{"formula": "La2CuBi4", "sg": "P-4m2", "xc": "DFT-r2SCAN", "second-highest principal plasma energy divided by the highest": 1, "solar-weighted absorptance of a planar surface [%]": 45, "visible light transmission (VLT) at 10 nm film thickness [%]": 34, "−ε1/ε2 at 633 nm": 0.00, "power reflection coefficient at 633 nm [%]": 42, "reflectance difference between polarizations at 633 nm [points]": 1}
{"formula": "FeB-type HfSi", "sg": "No. 62", "xc": "DFT-r2SCAN", "second-highest principal plasma energy divided by the highest": 0.95, "solar-weighted absorptance of a planar surface [%]": 45, "visible light transmission (VLT) at 10 nm film thickness [%]": 26, "−ε1/ε2 at 250 nm": 0.00, "power reflection coefficient at 250 nm [%]": 47, "reflectance difference between polarizations at 250 nm [points]": 2}
{"formula": "Ni3Ti-type Pt₃Ti", "xc": "DFT-r2SCAN", "second-highest principal plasma energy divided by the highest": 0.79, "solar-weighted absorptance of a planar surface [%]": 39, "visible light transmission (VLT) at 10 nm film thickness [%]": 9, "−ε1/ε2 at 633 nm": 0.00, "power reflection coefficient at 633 nm [%]": 60, "reflectance difference between polarizations at 633 nm [points]": 0}
{"formula": "NbMoC (niobium molybdenum carbide)", "sg": "No. 43", "xc": "r2SCAN+rVV10", "second-highest principal plasma energy divided by the highest": 0.89, "solar-weighted absorptance of a planar surface [%]": 41, "visible light transmission (VLT) at 10 nm film thickness [%]": 19, "−ε1/ε2 at 633 nm": 0.00, "power reflection coefficient at 633 nm [%]": 54, "reflectance difference between polarizations at 633 nm [points]": 3}
{"formula": "MnFe2Co3", "sg": "P4/mmm", "xc": "DFT-r2SCAN", "second-highest principal plasma energy divided by the highest": 0.94, "solar-weighted absorptance of a planar surface [%]": 42, "visible light transmission (VLT) at 10 nm film thickness [%]": 20, "−ε1/ε2 at 633 nm": 0.00, "power reflection coefficient at 633 nm [%]": 55, "reflectance difference between polarizations at 633 nm [points]": 0}
{"formula": "RbSn₂Sb₂ (rubidium tin antimonide)", "sg": "No. 166", "xc": "r2SCAN+rVV10", "second-highest principal plasma energy divided by the highest": 1, "solar-weighted absorptance of a planar surface [%]": 57, "visible light transmission (VLT) at 10 nm film thickness [%]": 31, "−ε1/ε2 at 633 nm": 0.00, "power reflection coefficient at 633 nm [%]": 41, "reflectance difference between polarizations at 633 nm [points]": 1}
{"formula": "Pd3Te", "sg": "I-4", "xc": "DFT-r2SCAN", "second-highest principal plasma energy divided by the highest": 0.70, "solar-weighted absorptance of a planar surface [%]": 42, "visible light transmission (VLT) at 10 nm film thickness [%]": 30, "−ε1/ε2 at 633 nm": 0.17, "power reflection coefficient at 633 nm [%]": 55, "reflectance difference between polarizations at 633 nm [points]": 3}
{"formula": "Ta₃Al intermetallic", "sg": "No. 223", "xc": "DFT-r2SCAN", "second-highest principal plasma energy divided by the highest": 1, "solar-weighted absorptance of a planar surface [%]": 39, "visible light transmission (VLT) at 10 nm film thickness [%]": 16, "−ε1/ε2 at 633 nm": 0.00, "power reflection coefficient at 633 nm [%]": 59, "reflectance difference between polarizations at 633 nm [points]": 0}
{"formula": "Sc₄Bi₃Se (scandium bismuth selenide)", "sg": "No. 65", "xc": "DFT-r2SCAN", "second-highest principal plasma energy divided by the highest": 0.97, "solar-weighted absorptance of a planar surface [%]": 57, "visible light transmission (VLT) at 10 nm film thickness [%]": 31, "−ε1/ε2 at 633 nm": 0.00, "power reflection coefficient at 633 nm [%]": 41, "reflectance difference between polarizations at 633 nm [points]": 1}
{"formula": "orthorhombic Co₂Si", "xc": "DFT-r2SCAN", "second-highest principal plasma energy divided by the highest": 0.76, "solar-weighted absorptance of a planar surface [%]": 42, "visible light transmission (VLT) at 200 nm film thickness [%]": 0.00, "−ε1/ε2 at 555 nm": 0.13, "power reflection coefficient at 555 nm [%]": 56, "reflectance difference between polarizations at 555 nm [points]": 4}
{"formula": "ZrTi₂N (zirconium titanium nitride)", "sg": "No. 194", "xc": "DFT-r2SCAN", "second-highest principal plasma energy divided by the highest": 1, "solar-weighted absorptance of a planar surface [%]": 42, "visible light transmission (VLT) at 10 nm film thickness [%]": 18, "−ε1/ε2 at 633 nm": 0.00, "power reflection coefficient at 633 nm [%]": 54, "reflectance difference between polarizations at 633 nm [points]": 4}
{"formula": "La₃Y₂Bi₃ intermetallic", "sg": "No. 193", "xc": "r2SCAN+rVV10", "second-highest principal plasma energy divided by the highest": 0.59, "solar-weighted absorptance of a planar surface [%]": 55, "visible light transmission (VLT) at 10 nm film thickness [%]": 39, "−ε1/ε2 at 633 nm": 0.00, "power reflection coefficient at 633 nm [%]": 40, "reflectance difference between polarizations at 633 nm [points]": 5}